Simulation summary

Compound  Symmetry  Case  Functional  Result
MgCu6O8  Fm-3m  neutral O interstitial, 30-atom cell  r²SCAN  electronic DOS in a window of about ±0.4 eV centered on the Fermi energy 0.484 states/eV per atom
Hf3Co2Ni2Si5 (hafnium cobalt nickel silicide)  No. 25  neutral Si antisite on the Co site (next to 2 Hf and 6 Si), supercell of 24 atoms  GGA-PBEsol  electronic DOS in a window of about ±0.4 eV centered on the Fermi energy 0.242 states/eV per atom
Y-Pd-Ga-Al compound Y2Pd3Ga4Al  No. 115  -  r²SCAN  electronic DOS in a window of about ±0.4 eV centered on the Fermi energy 0.464 states/eV per atom
Nb3VMo2Si4 (niobium vanadium molybdenum silicide)  No. 38  -  GGA-PBEsol  electronic DOS in a window of about ±0.4 eV centered on the Fermi energy 0.686 states/eV per atom; E_mix (ref. Nb2MoSi2 and V2MoSi2, both P4/mbm) 12.61 meV per atom
Fe-Co-Pt compound Fe2CoPt3  No. 123  -  r²SCAN  electronic DOS in a window of about ±0.4 eV centered on the Fermi energy 0.654 states/eV per atom; spin polarisation in the vicinity of the Fermi level -55.22 %; max. atomic spin moment m_s 3.180 Bohr magnetons
Sc-Pd-Ag compound Sc3Pd4Ag  No. 166  Cu dopant on a Pd site (next to 3 Ag, 6 Pd and 5 Sc), substituted fraction x = 1/16  r²SCAN  electronic DOS in a window of about ±0.4 eV centered on the Fermi energy 0.562 states/eV per atom
Ge2 Ni2 Pd1 Si1  No. 99  -  GGA-PBEsol  electronic DOS in a window of about ±0.4 eV centered on the Fermi energy 0.445 states/eV per atom; G_Hill 49.00 GPa; Young's modulus (Voigt–Reuss–Hill average) 132.5 GPa; elastic constant C11 193.3 GPa; elastic constant C12 107.2 GPa; elastic constant C13 122.9 GPa
PtPdSi  Pm  -  HSEsol  electronic DOS in a window of about ±0.4 eV centered on the Fermi energy 0.163 states/eV per atom
Sc3Pd12Sb (scandium palladium antimonide)  No. 123  neutral vacant Pd site (site 1 of 5), supercell of 32 atoms  r2SCAN+SOC  electronic DOS in a window of about ±0.4 eV centered on the Fermi energy 0.435 states/eV per atom
In-Ga-Sn compound In9Ga2Sn  No. 47  neutral vacant In site (site 6 of 6), supercell of 24 atoms  r2SCAN+SOC  electronic DOS in a window of about ±0.4 eV centered on the Fermi energy 0.438 states/eV per atom
Ru-Pd-Zn-Ga compound RuPdZnGa  No. 216  neutral Zn antisite on the Ga site, supercell of 32 atoms  GGA-PBEsol  electronic DOS in a window of about ±0.4 eV centered on the Fermi energy 0.408 states/eV per atom
Co-Pt-Ni compound Co4Pt5Ni4  No. 87  -  r²SCAN  electronic DOS in a window of about ±0.4 eV centered on the Fermi energy 0.863 states/eV per atom; spin polarisation in the vicinity of the Fermi level -64.38 %; max. atomic spin moment m_s 2.156 Bohr magnetons